{"formula": "ordered NaMg0.5Zn0.5F3", "sg": "P21/c, no. 14", "xc": "HSE06", "computed least direct gap [eV]": 7.95, "computed band gap with spin-orbit coupling [eV]": 7.95}
{"formula": "Fr2NbAt6", "sg": "I4/mmm, no. 139", "xc": "HSE06", "computed least direct gap [eV]": 1.14}